PBEsol on HSE06 geometries gives the B_Mg-F_O associate in rocksalt MgO (charge +1, spin 1/2, about Cs symmetry, nucleus: O with 6 Mg at 2.10 to 2.12 Å, 3.0 Å from the atom with the most spin) an isotropic hyperfine interaction with the oxygen-17 nucleus of -14.8 MHz, a ¹⁷O anisotropic HFCC A_aniso (A∥ = A_iso + 2A_aniso) of -0.40 MHz, a ¹⁷O nuclear quadrupole coupling e²Qq/h of 0.34 MHz and a Voronoi spin population of the atom of 0.004 electrons.
rev-vdW-DF2 gives solid B3N9Cl6 (SMILES N#[N+]N1[B-](Cl)(Cl)N([N+]#N)[B-](Cl)(Cl)N([N+]#N)[B-]1(Cl)Cl) (crystalline molecular solid, P21/c symmetry, primitive-cell Z = 4) (remark: this method missed its lab check on differences between like compounds; probably too high, as the crystal has no thermal expansion or disorder; a very soft mode may overstate the entropy and pressure) an entropy of sublimation at 298 K and 1 bar of 240 J/(mol K).
DFT-HSE06 predicts that Cd_Si in c-Si (total magnetization (μB): 1 for q = -1, 0 for q = -2) (remark: such values missed their lab check) has a reorganization energy in charge state -1, from the optimized geometry of charge state -2 of 0.12 eV, a S (q = -1, from the q = -2 geometry) of 5.7, a ħω_eff, charge state q = -1, along the -1/-2 configuration coordinate of 22 meV, a reorganization energy in charge state -2, from the optimized geometry of charge state -1 of 0.14 eV, a S (q = -2, from the q = -1 geometry) of 5.9 and a ħω_eff, charge state q = -2, along the -1/-2 configuration coordinate of 24 meV.
DFT-PBEsol predicts that Pd2Si (P-62m) (Fe2P-type, (01-10)[0001] shear, other stress components relaxed) has a true shear stress τ at γ = 1.4% of 1.53 GPa, a true shear stress τ at γ = 3.5% of 3.78 GPa and a true shear stress τ at γ = 7% of 7.35 GPa.
r2SCAN+rVV10//rev-vdW-DF2 predicts that Si-terminated HfSi(210) (lattice constants b < c < a) with adsorbed SiBr3N(CH3)2 (remark: the same calculation in rev-vdW-DF2 missed its lab check on binding energies) has a harmonic ΔG_ads at 200 °C, 10 Pa of 0.24 eV, a harmonic ΔG_ads at 300 °C, 10 Pa of 0.52 eV and a harmonic ΔG_ads at 400 °C, 10 Pa of 0.80 eV.
PBE0-D3(BJ)/SMD//B3LYP-D4 gives Si–N bond cleavage in the silicon nitride cluster model Si(NH2)(OH)2-NHSiH3 by HF with HCl in aqueous solution (associative reaction path, 1 M etchant as a preformed complex, 3 added explicit waters) (remark: this method missed its lab check) a Gibbs free energy of the reactant complex relative to the separated reactants at 25 °C of -34.7 kJ/mol, a Gibbs free energy of the first transition state (Si-F bond formation and H transfer) relative to the separated reactants at 25 °C of -13.6 kJ/mol, a free energy of intermediate 1 (adduct) at 25 °C with respect to the separated reactants of -45.6 kJ/mol, a ΔG of the second intermediate vs. separated reactants (adduct, 25 °C) of -76.4 kJ/mol and a product-complex free energy at 25 °C, referenced to the free reactants of -102.5 kJ/mol.
harmonic transition-state theory on RPBE//rev-vdW-DF2 predicts that Si2H6* dissociation to 2 SiH3* on the Si-terminated (112) surface of tetragonal MoSi2 with 16.9 F adatoms per nm² (surface cell area 1.24 nm²) (remark: the surface itself rearranges; the layer rearranges into a higher form than its reference, and a lower one may exist; the layer has a lower arrangement that the search missed; may include a further rebuilding of the surface; only an estimate, as no saddle converged) has a lg(k_rev/s⁻¹) at 300 °C, site-normalised, unit coverages of -3.5.
r2SCAN ΔSCF on r2SCAN+rVV10 geometries predicts that an O atom (in CH3O; bonded to C, and to Hf of the surface) of reacted MeOH (split into CH3O (on Hf) and H (on O)) on clean a-HfO2 slab (adsorbate coverage of 0.84 per nm²) (remark: not checked against measurements; one small patch, and a learned potential made the glass; other products may be lower) has an O 1s core-level shift (CLS) with respect to O bonded to H and C in gas-phase MeOH of -3.08 eV, an initial-state part of the O 1s shift (relative to O bonded to H and C in gaseous MeOH) of -0.19 eV and a final-state (screening) part of the O 1s shift (relative to O bonded to H and C in gaseous MeOH) of -2.89 eV.